DFT results

When an O atom (bonded to 1 In and 2 Ga; 3.58 Å from the defect) at an O vacancy (charge +2; the missing O was bonded to 1 In and 2 Zn; nearest metals In at 2.3 Å, Zn at 2.5 Å, Zn at 2.8 Å, Ga at 3.2 Å and Ga at 3.4 Å) in underdense amorphous InGaZnO4 of density 4.75 g/cm³ is calculated with DFT (r2SCAN) (remark: not checked against measurements; a learned potential made the glass; without the cell's charged background, about 0.2 eV higher per unit of positive charge; with the core hole its sign may differ), the initial-state chemical shift of the O 1s binding energy from its mean in the defect-free film is -0.20 eV and the initial-state O 1s core-level binding energy shift relative to the same atom in the defect-free structure is 0.16 eV.